DFT results

Ba2Rh2Zn3 (C2/m) by r2SCAN => principal component of the electric field gradient at the barium site -16.7 ×10²¹ V/m², barium electric field gradient (EFG) asymmetry parameter 0.77, absolute value of eQV_zz/h at the barium nucleus 95.0 MHz, frequency of the uppermost Ba NQR line 52.0 MHz, principal component of the electric field gradient at the rhodium site 9.63 ×10²¹ V/m², rhodium electric field gradient (EFG) asymmetry parameter 0.46
Na2AsS3 (C2/m) by r2SCAN => principal component of the electric field gradient at the arsenic site 0.67 ×10²¹ V/m², arsenic electric field gradient (EFG) asymmetry parameter 0.98, absolute value of eQV_zz/h at the arsenic nucleus 5.02 MHz, frequency of the uppermost As NQR line 2.88 MHz
Y2NiCoO6 (R-3) by r²SCAN+U => principal component of the electric field gradient at the yttrium site 10.7 ×10²¹ V/m², yttrium electric field gradient (EFG) asymmetry parameter 0.00, principal component of the electric field gradient at the nickel site 0.104 ×10²¹ V/m², nickel electric field gradient (EFG) asymmetry parameter 0.01, absolute value of eQV_zz/h at the nickel nucleus 0.406 MHz, frequency of the uppermost Ni NQR line 0.203 MHz
C12H20BPSi (P21) by r²SCAN+rVV10 => principal component of the electric field gradient at the phosphorus site -7.53 ×10²¹ V/m², phosphorus electric field gradient (EFG) asymmetry parameter 0.02
La2MoC2 (P42/mnm) by r2SCAN => principal component of the electric field gradient at the lanthanum site -18.0 ×10²¹ V/m², lanthanum electric field gradient (EFG) asymmetry parameter 0.52, absolute value of eQV_zz/h at the lanthanum nucleus 89.7 MHz, frequency of the uppermost La NQR line 18.7 MHz, principal component of the electric field gradient at the molybdenum site -8.56 ×10²¹ V/m², molybdenum electric field gradient (EFG) asymmetry parameter 0.71
Sr4AgSn8 (Pmm2) by r2SCAN => principal component of the electric field gradient at the silver site -3.68 ×10²¹ V/m², silver electric field gradient (EFG) asymmetry parameter 0.18
VNiSb (P4/nmm) by r2SCAN => principal component of the electric field gradient at the vanadium site 0.23 ×10²¹ V/m², vanadium electric field gradient (EFG) asymmetry parameter 0.00, absolute value of eQV_zz/h at the vanadium nucleus 0.288 MHz, frequency of the uppermost V NQR line 0.062 MHz, principal component of the electric field gradient at the nickel site -0.62 ×10²¹ V/m², nickel electric field gradient (EFG) asymmetry parameter 0.00
Am6WO12 (R-3) by r2SCAN => principal component of the electric field gradient at the tungsten site 16.4 ×10²¹ V/m², tungsten electric field gradient (EFG) asymmetry parameter 0.00
Ca2SiS4 (calcium thiosilicate) (Fddd) by r2SCAN => principal component of the electric field gradient at the sulfur site 10.5 ×10²¹ V/m², sulfur electric field gradient (EFG) asymmetry parameter 0.32, absolute value of eQV_zz/h at the sulfur nucleus 17.6 MHz, frequency of the uppermost S NQR line 8.96 MHz
Th2AlH4 (I4/mcm) by r2SCAN => principal component of the electric field gradient at the thorium site -13.8 ×10²¹ V/m², thorium electric field gradient (EFG) asymmetry parameter 0.43, absolute value of eQV_zz/h at the thorium nucleus 1039 MHz, frequency of the uppermost Th NQR line 301 MHz, principal component of the electric field gradient at the aluminum site 2.50 ×10²¹ V/m², aluminum electric field gradient (EFG) asymmetry parameter 0.00
SrIrN (P42/mmc) by r2SCAN => principal component of the electric field gradient at the strontium site -4.20 ×10²¹ V/m², strontium electric field gradient (EFG) asymmetry parameter 0.00, absolute value of eQV_zz/h at the strontium nucleus 31.0 MHz, frequency of the uppermost Sr NQR line 5.16 MHz, principal component of the electric field gradient at the nitrogen site -4.76 ×10²¹ V/m², nitrogen electric field gradient (EFG) asymmetry parameter 0.02
BaAgAuGeS4 (C2) by r²SCAN+rVV10 => principal component of the electric field gradient at the germanium site -2.24 ×10²¹ V/m², germanium electric field gradient (EFG) asymmetry parameter 0.47, absolute value of eQV_zz/h at the germanium nucleus 10.6 MHz, frequency of the uppermost Ge NQR line 1.74 MHz
ZrCuAu2 (Pmmn) by r2SCAN => principal component of the electric field gradient at the zirconium site 2.18 ×10²¹ V/m², zirconium electric field gradient (EFG) asymmetry parameter 0.07, absolute value of eQV_zz/h at the zirconium nucleus 9.27 MHz, frequency of the uppermost Zr NQR line 2.78 MHz, principal component of the electric field gradient at the copper site 1.60 ×10²¹ V/m², copper electric field gradient (EFG) asymmetry parameter 0.97
Ni8Ga2P (Immm) by r2SCAN => principal component of the electric field gradient at the gallium site -2.20 ×10²¹ V/m², gallium electric field gradient (EFG) asymmetry parameter 0.08, absolute value of eQV_zz/h at the gallium nucleus 9.08 MHz, frequency of the uppermost Ga NQR line 4.55 MHz, principal component of the electric field gradient at the phosphorus site 5.40 ×10²¹ V/m², phosphorus electric field gradient (EFG) asymmetry parameter 0.11
C13H9CoNO5 (C2/c) by r²SCAN+rVV10 => principal component of the electric field gradient at the nitrogen site 5.31 ×10²¹ V/m², nitrogen electric field gradient (EFG) asymmetry parameter 0.42, absolute value of eQV_zz/h at the nitrogen nucleus 2.63 MHz, frequency of the uppermost N NQR line 2.25 MHz, principal component of the electric field gradient at the cobalt site 10.1 ×10²¹ V/m², cobalt electric field gradient (EFG) asymmetry parameter 0.41
Y2Co2Al (C2/c) by r2SCAN => principal component of the electric field gradient at the aluminum site -1.91 ×10²¹ V/m², aluminum electric field gradient (EFG) asymmetry parameter 0.34, absolute value of eQV_zz/h at the aluminum nucleus 6.78 MHz, frequency of the uppermost Al NQR line 1.99 MHz